DFT results

r2SCAN ΔSCF on r2SCAN+rVV10 geometries run on bare Rh(111) slab, surface Rh atom (bonded to 9 Rh, and to P of the adsorbate; level with the adsorbate-free surface's top heavy atom; one of 2 alike) beside reacted PCl3 (split into P (on Rh) and 3 × Cl (on Rh)), adsorption density 1.01 nm⁻² (remark: its lab check passed, but had no case like this; other products may be lower) finished: core-level Rh 3d5/2 binding energy (from the Fermi level, calibrated to one measured line) = 307.06 eV, core-level Rh 3d5/2 binding-energy shift (relative to the substrate's own line) = -0.16 eV, initial-state part of the Rh 3d5/2 shift (relative to the substrate's own line) = -0.35 eV, final-state (screening) part of the Rh 3d5/2 shift (relative to the substrate's own line) = 0.19 eV